r²SCAN+rVV10 run on RbCuBr3 (space group I4/mcm) finished: density = 4.62 g/cc, E_hull (compound itself excluded from the hull) = -11 meV atom⁻¹, atomization energy per atom = 2.95 eV atom⁻¹, total DOS at the Fermi energy = 0.16 per eV per atom
r2SCAN meta-GGA run on Heusler LuPd2In (space group Fm-3m) finished: heat of formation = -0.89 eV atom⁻¹
DFT (PBE) run on Cs2CaTiSe4 (space group Fddd) finished: density = 3.37 g/cc, atomization energy per atom = 3.79 eV atom⁻¹
r2SCAN meta-GGA run on Mn3Co6Sn2As (space group P-3m1) finished: volume = 12.7 Å3/atom
r2SCAN meta-GGA run on LiBeH3 (space group R-3) finished: heat of formation = -0.25 eV atom⁻¹
r²SCAN+rVV10 run on BaBiO3 (space group I4/m) finished: heat of formation = -2.07 eV atom⁻¹
PBEsol+U run on MnHfO3 (space group R3c) (remark: without LO-TO splitting) finished: highest optical phonon frequency at Γ = 748 cm^-1
r2SCAN meta-GGA run on Mn2FeTaO6 (space group R3) finished: maximum local magnetic moment = 4.06 μB, magnetic polarization J = 0.53 T, energy gain of the FM state over the most stable alternative spin configuration = -177 meV per magnetic atom
r2SCAN meta-GGA run on orthorhombic BiTaO4 finished: heat of formation = -2.43 eV atom⁻¹
r2SCAN meta-GGA run on SrThF4 (space group I4/mcm) finished: volume = 16.9 Å3/atom
DFT (PBE) run on Ba2EuI6 (space group R-3) finished: heat of formation = -1.75 eV atom⁻¹
r2SCAN meta-GGA run on Y2Bi (space group I4/mmm), element: F finished: mean binding energy of fluorine in the interstices = 5.27 eV atom⁻¹, ΔV/V_0 on F insertion = 16.8 %, fluorine atoms accommodated per host formula unit = 1, energy above the convex hull of competing phases when fully loaded with fluorine = 198 meV atom⁻¹, mean binding energy of the F atoms taken up on filling = 5.27 eV
r2SCAN meta-GGA run on RbLi2Bi (space group Fm-3m) finished: heat of formation = -0.47 eV atom⁻¹
r2SCAN meta-GGA run on Ti2TaC2 (space group P63/mmc) finished: density = 8.07 g/cc, atomization energy per atom = 7.29 eV atom⁻¹, total DOS at the Fermi energy = 0.34 per eV per atom
r²SCAN+rVV10 run on BOF (space group P63) finished: volume = 9.6 Å3/atom
r2SCAN meta-GGA run on Bi2NiHfO6 (space group R3) finished: magnetization M = 0.00 Bohr magnetons per atom